Calculated properties

* B (interstitial) at the commensurate heterointerface of B20-type CoSi(001) and Ru(0001), site: most stable interstitial, area per solute: 0.96 nm², matched surface cells: 5:15, rotation: 11.6°, Ru strain: 2.5% and -1.4%: r²SCAN (remark: not checked against measurements; an idealized interface, with no sites tried inside the Ru; r2SCAN probably overstates its magnetism; the host has moments that may be an artifact; the interface was relaxed in a higher electronic state) E_seg relative to a bulk CoSi interstitial site (negative = bound) -2.74 eV